Simulation summary

Formula  Space group  Case  Theory  Remark  Formation energy per atom [eV/atom]  experiment
tetragonal Co3Rh3WMo  P-4m2  -  DFT-PBE  -  -0.09  -
NiHI  P63/mmc  -  DFT-PBEsol  -  -0.01  -
tetragonal copper(II) sulfide  P42/mmc  -  PET-OMat-S (machine-learned potential)  -  -0.13  CuS (hexagonal, P63/mmc): formation enthalpy -53 kJ/mol, or -0.275 eV/atom
triclinic Zn2Mg2S3Se  P1  P1 order with 67% unlike pairs  DFT-PBE  doubtful: it relaxed to a cell whose proportions differ from the given one's by over 8%  -1.07  -
monoclinic BiCu2S3  P21/c  -  DFT-PBE  doubtful: it includes the strain energy of another functional's geometry  -0.21  -
monoclinic Al5Cu6  C2/c  -  PET-OMAD-S (machine-learned potential)  -  -0.12  -
hexagonal WSnS4  P-6m2  -  DFT (LDA)  doubtful: it includes the strain energy of another functional's geometry  -0.49  -
NaLaZr2O6  Pmma  Pmma order with 33% unlike pairs  MACE-MPA-0 (machine-learned potential)  -  -3.32  -